## Hg2CdSe2Te (Imm2, #44)
LDA results
remark: doubtful: it includes the strain energy of another functional's geometry
formation energy: -0.27 eV per atom

## CsVCl6 (R-3)
LDA results
formation energy: -1.55 eV per atom

## Li2ZnSiS4 (Pmn2_1, #31)
SevenNet-l3i5 (machine-learned potential) results
formation energy: -1.02 eV per atom

## Ni6HfSb (P4/mmm, #123)
HSE06 results
formation energy: -0.31 eV per atom

## ThCaRb2O4 (P2/m, #10)
optB88-vdW results
formation energy: -2.97 eV per atom

## Nb4AsP3 (Cm, #8)
r2SCAN+SOC results
formation energy: -1.03 eV per atom

## AuInAg2 (P4/mmm)
rSCAN results
remark: doubtful: it includes the strain energy of another functional's geometry
formation energy: -0.03 eV per atom

## NbCoPdSi2 (I-4m2)
r2SCAN+rVV10 results
remark: doubtful: it includes the strain energy of another functional's geometry
formation energy: -0.44 eV per atom